Relaxed structures from a DFT study of interstitial H at the (011) twin boundary in monoclinic HfO2

They can include metastable forms and reference structures, such as a clean host or a free molecule. Learned potentials proposed many of the starting structures, and made any amorphous part.

A periodic cell (HHf108O216, charge -1), relaxed in r2SCAN:
325
Lattice="9.3556 -7.3571 0 5.9847 7.3571 0 -0.0218 0.1695 32.8333" pbc="T T T"
O 9.625 -6.733 0.252
O 5.383 0.624 0.253
O 10.496 0.624 0.253
O 5.931 -1.953 1.137
O 11.044 -1.954 1.137
O 6.802 5.404 1.137
Hf 8.999 -5 1.495
O 8.309 -2.892 1.476
O 3.011 0.952 1.452
O 8.125 0.951 1.452
O 13.238 0.951 1.451
Hf 4.757 2.357 1.496
Hf 9.871 2.357 1.495
O 4.067 4.465 1.476
O 9.18 4.466 1.475
Hf 4.308 -0.864 1.681
Hf 9.421 -0.864 1.681
Hf 14.534 -0.864 1.681
O 10.73 -4.42 2.339
O 6.489 2.937 2.338
O 11.602 2.937 2.339
O 9.534 -6.728 2.716
O 5.293 0.63 2.716
O 10.406 0.63 2.716
Hf 6.764 -2.783 2.991
Hf 11.878 -2.783 2.99
Hf 7.636 4.574 2.99
O 2.69 -0.857 3.224
O 7.803 -0.857 3.225
O 12.916 -0.857 3.225
O 7.9 -4.642 3.389
Hf 2.047 1.176 3.378
Hf 7.161 1.176 3.378
Hf 12.275 1.176 3.378
O 3.658 2.715 3.388
O 8.772 2.716 3.388
O 4.988 -1.898 3.494
O 10.102 -1.898 3.494
O 5.859 5.459 3.495
O 10.33 -5.417 4.939
O 6.09 1.942 4.937
O 11.203 1.94 4.938
O 7.4 -2.726 5.016
O 12.514 -2.725 5.016
O 8.272 4.633 5.015
Hf 3.888 -1.229 5.088
Hf 9.001 -1.23 5.088
Hf 14.115 -1.23 5.088
O 3.221 0.807 5.174
O 8.336 0.806 5.174
O 13.449 0.806 5.175
Hf 8.542 -4.591 5.45
Hf 4.3 2.766 5.448
Hf 9.414 2.767 5.447
O 5.632 -0.64 5.988
O 10.744 -0.64 5.99
O 6.501 6.717 5.99
O 4.574 -2.996 6.055
O 9.687 -2.997 6.057
O 5.444 4.361 6.058
Hf 1.653 0.932 6.693
Hf 6.768 0.933 6.691
Hf 11.881 0.932 6.691
O 6.975 -4.486 6.938
O 2.734 2.872 6.937
O 7.848 2.873 6.934
Hf 6.341 -2.44 6.956
Hf 11.454 -2.44 6.957
Hf 7.212 4.918 6.955
O 2.794 -0.957 7.055
O 7.907 -0.958 7.059
O 13.02 -0.958 7.06
O 9.246 -5.538 7.248
O 5.004 1.815 7.242
O 10.12 1.818 7.242
O 5.202 -1.797 8.521
O 10.317 -1.799 8.523
O 6.075 5.564 8.523
O 2.3 0.969 8.707
O 7.421 0.975 8.705
O 12.528 0.97 8.711
Hf 8.109 -4.901 8.835
O 7.474 -2.857 8.837
O 12.585 -2.855 8.837
Hf 3.867 2.455 8.83
Hf 8.984 2.461 8.827
O 8.344 4.505 8.829
Hf 3.44 -0.91 9.091
Hf 8.559 -0.909 9.09
Hf 13.669 -0.915 9.093
O 9.873 -4.345 9.723
O 5.639 3.014 9.705
O 10.753 3.013 9.713
O 8.818 -6.7 9.784
O 4.581 0.658 9.776
O 9.7 0.661 9.776
Hf 11.022 -2.754 10.336
Hf 5.908 -2.745 10.33
Hf 6.782 4.611 10.331
O 1.874 -0.784 10.601
O 6.989 -0.783 10.585
O 12.103 -0.784 10.607
Hf 1.198 1.248 10.713
Hf 11.441 1.248 10.699
Hf 6.32 1.252 10.698
O 2.809 2.725 10.746
O 7.926 2.746 10.747
O 7.045 -4.625 10.768
O 4.114 -1.925 10.823
O 9.237 -1.913 10.83
O 4.987 5.427 10.825
O 9.456 -5.439 12.289
O 5.223 1.933 12.272
O 10.33 1.903 12.277
O 6.564 -2.68 12.361
O 11.656 -2.725 12.366
Hf 13.277 -1.173 12.41
Hf 3.053 -1.147 12.408
Hf 8.155 -1.149 12.398
O 7.422 4.657 12.373
O 7.524 0.886 12.53
O 2.402 0.878 12.56
O 12.63 0.864 12.592
Hf 7.685 -4.54 12.825
Hf 3.442 2.806 12.792
Hf 8.556 2.81 12.789
O 4.936 -0.591 13.001
O 5.793 6.751 13.036
O 10.026 -0.631 13.064
O 8.826 -2.911 13.44
O 4.614 4.428 13.412
O 9.708 4.443 13.411
Hf 0.781 0.873 14.115
Hf 5.893 0.891 14.098
Hf 10.988 0.859 14.073
Hf 5.463 -2.317 14.245
O 6.167 -4.364 14.317
O 11.248 -4.439 14.3
Hf 10.555 -2.354 14.314
O 12.288 -1.063 14.305
O 2.089 -0.953 14.334
O 7.225 -0.892 14.315
O 7.032 2.911 14.3
Hf 6.342 5.014 14.271
O 4.269 1.988 14.633
O 9.403 1.983 14.642
O 8.535 -5.364 14.669
H 13.335 1.024 15.177
O 4.781 -0.573 15.447
O 5.659 6.7 15.481
O 9.977 -0.542 15.553
O 12.539 0.899 15.791
O 6.528 -2.528 16.043
O 11.678 -2.734 16.137
Hf 3.117 2.701 16.091
Hf 8.297 2.779 16.094
O 7.435 4.667 16.097
Hf 7.44 -4.373 16.198
Hf 13.174 -1.182 16.16
Hf 2.992 -1.097 16.184
Hf 8.061 -0.969 16.184
O 1.904 0.95 16.166
O 7.025 0.965 16.17
O 3.942 -2.951 16.29
O 9.085 -2.856 16.308
O 4.842 4.383 16.32
O 8.533 -5.424 17.54
O 4.259 1.91 17.566
O 9.276 1.873 17.62
O 11.877 2.592 17.734
Hf 6.231 4.805 17.847
Hf 5.469 -2.643 17.869
Hf 10.469 -2.543 17.899
O 1.767 -1.035 17.924
O 6.895 -0.986 17.944
O 11.98 -0.944 17.877
O 11.234 -4.523 17.998
O 6.959 2.848 17.983
Hf 0.793 0.871 18.097
Hf 5.907 0.865 18.087
O 4.401 -0.754 18.23
O 9.448 -0.752 18.282
O 14.6 -0.722 18.251
Hf 10.913 0.862 18.269
O 9.771 4.223 19.071
O 4.647 4.266 19.069
O 9.025 -3.104 19.241
Hf 7.614 -4.611 19.252
Hf 3.439 2.69 19.426
Hf 8.495 2.714 19.44
O 2.347 0.783 19.639
Hf 2.988 -1.271 19.708
Hf 8.039 -1.303 19.738
Hf 13.187 -1.217 19.737
O 7.422 0.798 19.676
O 12.543 0.819 19.717
O 6.458 -2.737 19.84
O 11.648 -2.64 19.833
O 7.377 4.653 19.842
O 9.303 -5.834 19.912
O 5.051 1.511 19.944
O 10.122 1.513 20.019
O 4.248 -1.599 21.267
O 9.371 -1.53 21.285
O 5.118 5.771 21.262
O 2.742 2.707 21.424
O 6.983 -4.625 21.472
Hf 1.161 1.242 21.486
Hf 6.297 1.229 21.527
O 7.853 2.703 21.466
O 1.853 -0.781 21.63
O 6.961 -0.803 21.636
Hf 11.449 1.258 21.574
O 12.087 -0.776 21.666
Hf 10.958 -2.718 21.831
Hf 6.732 4.627 21.849
Hf 5.865 -2.753 21.87
O 5.474 3.076 22.236
O 9.737 -4.28 22.255
O 10.576 3.081 22.262
O 8.895 -6.656 22.65
O 4.653 0.699 22.652
O 9.788 0.71 22.71
Hf 3.419 -0.844 23.074
Hf 8.544 -0.834 23.089
Hf 13.656 -0.846 23.09
O 7.441 -2.789 23.339
O 12.534 -2.808 23.308
O 8.295 4.558 23.321
Hf 8.101 -4.817 23.37
Hf 3.847 2.526 23.378
Hf 8.964 2.524 23.399
O 2.295 1.068 23.503
O 7.396 1.062 23.505
O 12.525 1.071 23.518
O 5.056 -1.955 23.685
O 10.17 -1.958 23.678
O 5.927 5.395 23.676
O 5.097 2.138 24.945
O 9.34 -5.222 24.951
O 10.219 2.15 24.965
O 2.758 -0.883 25.12
O 7.872 -0.873 25.133
O 12.985 -0.886 25.121
Hf 6.313 -2.337 25.224
Hf 11.422 -2.341 25.213
Hf 7.184 5.018 25.219
O 6.972 -4.365 25.321
O 2.73 2.991 25.314
O 7.844 2.988 25.318
Hf 1.625 1.035 25.517
Hf 6.736 1.034 25.529
Hf 11.854 1.037 25.532
O 5.507 -0.512 25.972
O 10.623 -0.514 25.968
O 6.378 6.841 25.963
O 4.683 -2.886 26.386
O 9.794 -2.887 26.375
O 5.552 4.467 26.374
Hf 8.553 -4.437 26.761
Hf 4.307 2.921 26.762
Hf 9.424 2.923 26.771
O 3.192 0.963 26.988
O 8.306 0.966 26.996
O 13.419 0.96 26.992
Hf 3.868 -1.052 27.086
Hf 8.984 -1.051 27.086
Hf 14.097 -1.056 27.085
O 7.414 -2.508 27.186
O 12.526 -2.511 27.182
O 8.281 4.847 27.183
O 10.163 -5.581 27.358
O 5.919 1.779 27.359
O 11.032 1.776 27.367
O 5.109 -1.337 28.683
O 10.224 -1.338 28.683
O 5.98 6.017 28.681
O 7.91 -4.478 28.777
O 3.667 2.88 28.776
O 8.781 2.883 28.783
Hf 2.11 1.438 28.873
Hf 7.224 1.439 28.876
Hf 12.34 1.437 28.878
O 2.736 -0.615 28.986
O 7.85 -0.614 28.988
O 12.964 -0.616 28.988
Hf 6.74 -2.506 29.189
Hf 11.854 -2.507 29.188
Hf 7.612 4.85 29.19
O 5.525 -4.075 29.554
O 10.637 -4.075 29.55
O 6.394 3.282 29.551
O 0.665 0.899 30.331
O 5.78 0.899 30.333
O 10.895 0.899 30.336
Hf 4.265 -0.684 30.54
Hf 9.379 -0.684 30.54
Hf 14.492 -0.685 30.54
O 8.288 -2.662 30.645
O 4.046 4.694 30.645
O 9.16 4.696 30.647
O 3.286 1.216 30.7
O 8.401 1.216 30.701
O 13.515 1.216 30.701
Hf 9.064 -4.629 30.776
Hf 4.821 2.728 30.777
Hf 9.935 2.728 30.778
O 5.893 -1.752 31.062
O 11.006 -1.754 31.061
O 6.764 5.604 31.061
O 10.455 -4.261 32.305
O 6.212 3.096 32.305
O 11.325 3.096 32.308
O 3.13 -0.768 32.438
O 8.244 -0.768 32.437
O 13.357 -0.769 32.437
O 7.837 -4.485 32.525
Hf 7.036 -2.564 32.532
Hf 12.149 -2.565 32.532
Hf 2.121 1.232 32.461
Hf 7.234 1.232 32.461
Hf 12.347 1.232 32.461
O 3.595 2.872 32.525
O 8.708 2.872 32.526
Hf 7.907 4.793 32.533

A periodic cell (HHf108O216, charge -1), relaxed in r2SCAN:
325
Lattice="9.3556 -7.3571 0 5.9847 7.3571 0 -0.0218 0.1695 32.8333" pbc="T T T"
O 9.622 -6.742 0.234
O 5.38 0.616 0.234
O 10.493 0.616 0.234
O 5.921 -1.969 1.12
O 11.035 -1.969 1.12
O 6.793 5.388 1.12
O 3.003 0.935 1.438
O 8.117 0.935 1.438
O 13.23 0.935 1.438
Hf 8.988 -5.016 1.487
O 8.299 -2.907 1.464
Hf 4.746 2.341 1.487
Hf 9.859 2.341 1.487
O 4.057 4.45 1.464
O 9.171 4.45 1.464
Hf 4.298 -0.881 1.667
Hf 9.411 -0.881 1.667
Hf 14.525 -0.881 1.667
O 10.721 -4.438 2.324
O 6.478 2.92 2.324
O 11.591 2.92 2.325
O 9.525 -6.746 2.699
O 5.283 0.611 2.699
O 10.396 0.611 2.7
Hf 6.751 -2.799 2.977
Hf 11.865 -2.8 2.977
Hf 7.623 4.558 2.978
O 2.677 -0.875 3.209
O 7.79 -0.875 3.209
O 12.904 -0.875 3.209
O 7.889 -4.66 3.373
Hf 2.036 1.158 3.365
Hf 7.15 1.158 3.365
Hf 12.262 1.158 3.365
O 3.647 2.696 3.374
O 8.76 2.697 3.374
O 4.975 -1.915 3.48
O 10.088 -1.916 3.478
O 5.846 5.442 3.479
O 10.315 -5.439 4.921
O 6.073 1.919 4.921
O 11.185 1.92 4.922
O 7.382 -2.745 5.001
O 12.497 -2.745 5
O 8.255 4.612 5.001
Hf 3.87 -1.251 5.076
Hf 8.985 -1.25 5.074
Hf 14.098 -1.25 5.075
O 3.205 0.785 5.16
O 8.319 0.786 5.159
O 13.432 0.786 5.159
Hf 8.526 -4.612 5.434
Hf 4.284 2.745 5.435
Hf 9.397 2.746 5.436
O 4.556 -3.018 6.042
O 9.669 -3.018 6.039
O 5.612 -0.662 5.978
O 10.726 -0.661 5.973
O 5.427 4.339 6.04
O 6.484 6.695 5.977
Hf 1.636 0.911 6.677
Hf 6.749 0.911 6.677
Hf 11.86 0.911 6.677
O 6.957 -4.507 6.92
Hf 6.322 -2.462 6.943
Hf 11.435 -2.463 6.942
O 2.715 2.848 6.918
O 7.827 2.851 6.92
Hf 7.191 4.896 6.947
O 2.775 -0.98 7.045
O 7.888 -0.98 7.04
O 13.002 -0.98 7.039
O 9.227 -5.562 7.225
O 4.987 1.795 7.227
O 10.097 1.796 7.23
O 5.177 -1.824 8.509
O 10.296 -1.817 8.504
O 6.052 5.534 8.509
O 2.281 0.947 8.693
O 7.394 0.948 8.691
O 12.502 0.948 8.69
Hf 8.088 -4.923 8.813
O 7.45 -2.876 8.816
O 12.563 -2.879 8.81
Hf 3.85 2.434 8.817
Hf 8.955 2.437 8.817
O 8.319 4.478 8.82
Hf 3.415 -0.937 9.082
Hf 8.534 -0.936 9.074
Hf 13.645 -0.937 9.073
O 9.857 -4.365 9.686
O 5.618 2.986 9.696
O 10.72 2.992 9.696
O 8.796 -6.725 9.755
O 4.556 0.632 9.765
O 9.665 0.636 9.768
Hf 5.879 -2.767 10.313
Hf 11.006 -2.774 10.317
Hf 6.757 4.588 10.331
O 1.844 -0.82 10.575
O 6.968 -0.812 10.578
O 12.075 -0.81 10.576
O 7.014 -4.642 10.726
Hf 1.183 1.225 10.68
Hf 6.296 1.224 10.691
Hf 11.404 1.225 10.686
O 2.787 2.718 10.73
O 7.896 2.72 10.743
O 4.089 -1.949 10.824
O 9.217 -1.945 10.81
O 4.949 5.389 10.803
O 9.405 -5.447 12.227
O 5.201 1.895 12.267
O 10.302 1.903 12.262
O 6.531 -2.719 12.356
O 11.641 -2.726 12.355
Hf 3.015 -1.166 12.401
Hf 8.159 -1.175 12.384
Hf 13.248 -1.19 12.385
O 7.407 4.635 12.377
O 12.595 0.844 12.535
O 2.365 0.854 12.498
O 7.5 0.854 12.528
Hf 7.644 -4.565 12.765
Hf 3.418 2.779 12.78
Hf 8.525 2.784 12.79
O 4.9 -0.631 13.013
O 5.772 6.703 12.968
O 10.006 -0.637 13.054
O 8.815 -2.94 13.411
O 4.57 4.408 13.421
O 9.664 4.436 13.468
Hf 5.875 0.847 14.087
Hf 10.99 0.85 14.093
Hf 0.682 0.868 14.058
O 11.226 -4.478 14.227
Hf 5.458 -2.38 14.244
O 6.08 -4.469 14.276
Hf 10.551 -2.399 14.297
O 7.209 -0.953 14.296
O 12.258 -0.99 14.305
O 2.06 -0.883 14.333
O 6.979 2.871 14.294
Hf 6.277 5.012 14.3
O 8.418 -5.386 14.574
O 4.211 1.884 14.623
O 9.36 1.934 14.627
O 5.583 6.75 15.374
O 4.901 -0.722 15.46
O 9.943 -0.643 15.534
Hf 7.349 -4.658 16.068
O 11.74 -2.822 16.093
O 6.61 -2.727 16.07
Hf 3.008 -1.124 16.103
Hf 8.051 -1.075 16.124
Hf 13.15 -1.137 16.116
O 1.323 1.181 16.081
Hf 2.957 2.432 16.085
Hf 8.237 2.716 16.072
O 7.477 4.64 16.058
O 7.023 0.938 16.172
O 12.128 0.938 16.153
O 3.993 -2.954 16.34
O 9.112 -2.929 16.271
O 4.954 4.529 16.267
H 3.359 0.594 16.672
O 9.393 1.906 17.548
O 8.455 -5.413 17.59
O 4.402 2.164 17.602
Hf 10.49 -2.576 17.801
Hf 5.381 -2.546 17.831
Hf 6.25 4.814 17.81
O 12.019 -1.058 17.891
O 1.802 -1.016 17.865
O 6.932 -1.045 17.893
O 11.24 -4.561 18.025
O 6.097 -4.518 17.977
O 7.046 2.861 17.975
Hf 11.029 0.848 18.053
Hf 0.756 0.865 18.073
Hf 5.903 0.892 18.079
O 4.481 -0.709 18.35
O 9.551 -0.738 18.295
O 14.638 -0.708 18.258
O 8.908 -3.104 19.049
O 4.705 4.305 19.11
O 9.788 4.266 19.064
Hf 7.669 -4.656 19.413
Hf 3.473 2.729 19.407
Hf 8.576 2.701 19.412
O 2.327 0.798 19.642
O 7.436 0.798 19.619
O 12.545 0.794 19.624
Hf 8.087 -1.253 19.711
Hf 2.968 -1.231 19.719
Hf 13.198 -1.244 19.722
O 6.529 -2.701 19.839
O 11.65 -2.695 19.836
O 7.414 4.681 19.848
O 10.179 1.511 19.933
O 9.283 -5.837 19.957
O 5.064 1.522 19.956
O 4.256 -1.592 21.263
O 9.375 -1.599 21.256
O 5.139 5.788 21.267
O 7.002 -4.668 21.442
O 2.773 2.702 21.446
O 7.885 2.69 21.43
Hf 1.203 1.245 21.503
Hf 6.316 1.238 21.512
Hf 11.421 1.234 21.508
O 1.875 -0.771 21.638
O 6.991 -0.778 21.623
O 12.102 -0.777 21.629
Hf 5.87 -2.733 21.835
Hf 10.995 -2.735 21.834
Hf 6.749 4.632 21.83
O 9.744 -4.278 22.241
O 5.508 3.079 22.243
O 10.61 3.073 22.236
O 9.786 0.697 22.647
O 8.923 -6.653 22.66
O 4.681 0.7 22.655
Hf 8.556 -0.85 23.072
Hf 3.442 -0.842 23.076
Hf 13.673 -0.839 23.078
O 7.443 -2.806 23.302
O 12.562 -2.801 23.308
O 8.314 4.549 23.302
Hf 8.114 -4.834 23.376
Hf 3.872 2.528 23.376
Hf 8.982 2.524 23.376
O 2.314 1.068 23.502
O 7.425 1.064 23.499
O 12.536 1.063 23.5
O 5.075 -1.957 23.666
O 10.192 -1.954 23.665
O 5.948 5.406 23.669
O 9.358 -5.222 24.942
O 5.117 2.134 24.942
O 10.228 2.132 24.938
O 2.772 -0.89 25.11
O 7.886 -0.89 25.108
O 13 -0.887 25.115
Hf 6.325 -2.346 25.208
Hf 11.44 -2.344 25.208
Hf 7.195 5.012 25.207
O 6.989 -4.372 25.303
O 2.748 2.987 25.305
O 7.86 2.985 25.304
Hf 1.64 1.028 25.514
Hf 6.753 1.027 25.514
Hf 11.867 1.027 25.515
O 5.523 -0.521 25.958
O 10.636 -0.52 25.958
O 6.395 6.837 25.96
O 4.693 -2.895 26.362
O 9.807 -2.894 26.362
O 5.565 4.463 26.364
Hf 8.565 -4.442 26.756
Hf 4.322 2.915 26.756
Hf 9.435 2.914 26.755
O 3.205 0.955 26.978
O 8.318 0.955 26.977
O 13.432 0.957 26.98
Hf 3.881 -1.061 27.076
Hf 8.995 -1.061 27.075
Hf 14.108 -1.059 27.076
O 7.424 -2.517 27.171
O 12.538 -2.517 27.172
O 8.296 4.839 27.172
O 10.175 -5.584 27.347
O 5.932 1.77 27.347
O 11.045 1.772 27.346
O 5.117 -1.348 28.67
O 10.23 -1.347 28.67
O 5.988 6.01 28.671
O 7.918 -4.484 28.766
O 3.676 2.872 28.766
O 8.789 2.871 28.765
Hf 2.119 1.429 28.864
Hf 7.233 1.429 28.864
Hf 12.346 1.43 28.864
O 2.744 -0.623 28.973
O 7.857 -0.624 28.973
O 12.971 -0.623 28.974
Hf 6.747 -2.516 29.177
Hf 11.86 -2.516 29.177
Hf 7.618 4.841 29.177
O 5.53 -4.083 29.536
O 10.644 -4.084 29.537
O 6.401 3.273 29.536
O 0.672 0.89 30.319
O 5.786 0.89 30.319
O 10.899 0.89 30.318
Hf 4.268 -0.695 30.53
Hf 9.382 -0.695 30.53
Hf 14.495 -0.694 30.531
O 8.292 -2.672 30.634
O 4.05 4.684 30.634
O 9.164 4.684 30.633
O 3.292 1.206 30.688
O 8.406 1.206 30.688
O 13.519 1.206 30.688
Hf 9.069 -4.639 30.765
Hf 4.827 2.718 30.765
Hf 9.94 2.718 30.765
O 5.898 -1.761 31.046
O 11.011 -1.761 31.046
O 6.769 5.596 31.047
O 10.463 -4.269 32.286
O 6.22 3.088 32.285
O 11.334 3.088 32.285
O 3.13 -0.782 32.425
O 8.243 -0.782 32.425
O 13.357 -0.782 32.425
Hf 2.119 1.219 32.446
Hf 7.232 1.219 32.446
Hf 12.346 1.219 32.446
O 7.841 -4.498 32.512
Hf 7.032 -2.58 32.52
Hf 12.145 -2.58 32.52
O 3.599 2.859 32.512
O 8.712 2.859 32.512
Hf 7.903 4.777 32.52
